Within DFT (PBE), Cr6CSb2N (Fm-3m, cubic) (spin-restricted) is found to have a modulus of rigidity of 67 GPa and a modulus of elasticity of 182 GPa.